Calculated properties

| Compound | Space group | System | Method | Remark | Result |
|---|---|---|---|---|---|
| PtCu3 | R-3m | - | HSE06 hybrid DFT | - | electronic DOS in a window of about ±0.2 eV centered on the Fermi energy 0.248 states/eV per atom; Fermi velocity averaged over the Fermi surface 11.49 10⁵ m/s |
| In4BNP4 | R3m | same cell size and shape as Ga4BNP4 | TPSS | - | electronic DOS in a window of about ±0.2 eV centered on the Fermi energy 0.054 states/eV per atom |
| D0a TiCu3 | - | -3% axial strain along [010] at fixed cross-section | DFT (PBEsol) | - | electronic DOS in a window of about ±0.2 eV centered on the Fermi energy 0.649 states/eV per atom; E_strained − E_unstrained 8.720 meV/atom; applied uniaxial stress (σ > 0 for tension) -7.881 GPa |
| HfRhPtIn | I-4m2 | - | vdW-DF3-opt2 | - | electronic DOS in a window of about ±0.2 eV centered on the Fermi energy 0.370 states/eV per atom; Fermi velocity averaged over the Fermi surface 2.608 10⁵ m/s |
| ScCoC2 | Amm2 | same cell size and shape as YCoC2 | HSE06 hybrid DFT | - | electronic DOS in a window of about ±0.2 eV centered on the Fermi energy 0.224 states/eV per atom; Fermi velocity averaged over the Fermi surface 4.389 10⁵ m/s |
| W2TaAl | P4_2/mmc | - | r2SCAN meta-GGA | doubtful | electronic DOS in a window of about ±0.2 eV centered on the Fermi energy 0.350 states/eV per atom |
| TiPtNiZn | I-4m2 | - | r2SCAN meta-GGA | - | electronic DOS in a window of about ±0.2 eV centered on the Fermi energy 0.432 states/eV per atom; Fermi velocity averaged over the Fermi surface 1.907 10⁵ m/s; intraband plasma frequency ωp (isotropic average) 1.585 eV; Drude plasma frequency for light polarized in the basal plane 1.719 eV; intraband plasma frequency ωp (E ∥ c) 1.275 eV; bulk resistivity × MFP, directional mean 64.23 10⁻¹⁶ Ω m² |
| LaMgAg | I4/mmm | - | HSEsol | - | electronic DOS in a window of about ±0.2 eV centered on the Fermi energy 0.756 states/eV per atom |
| TiV3Mo2C3 | P3m1 | - | optPBE-vdW | - | electronic DOS in a window of about ±0.2 eV centered on the Fermi energy 0.630 states/eV per atom |
| TiRh5 | Cmmm | +1% uniaxial deformation along [001] | HISS | - | electronic DOS in a window of about ±0.2 eV centered on the Fermi energy 0.572 states/eV per atom; E_strained − E_unstrained 1.313 meV/atom; applied uniaxial stress (σ > 0 for tension) 3.088 GPa |
| TaNbGe | I4mm | - | HSE06 hybrid DFT | - | electronic DOS in a window of about ±0.2 eV centered on the Fermi energy 0.317 states/eV per atom; Fermi velocity averaged over the Fermi surface 6.524 10⁵ m/s |
| ZrIrCoAl | F-43m | - | SCAN | - | electronic DOS in a window of about ±0.2 eV centered on the Fermi energy 0.242 states/eV per atom; Fermi velocity averaged over the Fermi surface 5.310 10⁵ m/s; spin polarisation in the vicinity of the Fermi level 99.88 %; largest atomic spin magnetic moment 1.388 μB |